Calculated properties

| crystal | system | functional | remark | iridium-oxygen distance in the activated complex (bond being broken) [Å] | magnitude of the TS imaginary frequency with the slab atoms held fixed [cm-1] | net adsorbate charge at the transition state from Bader analysis [e] | change in forward activation energy on including zero-point energy [eV] |
|---|---|---|---|---|---|---|---|
| decomposition of adsorbed Ir(acac)3 to adsorbed Ir(acac)2 and adsorbed acetylacetonate on the iridium (211) surface precovered with 5.5 hydrogen atoms per square nanometer | 1.82 nm² cell, acac: acetylacetonate | rev-vdW-DF2 | DFT didn't follow the whole path | 2.72 | 81 | -0.07 | -0.12 |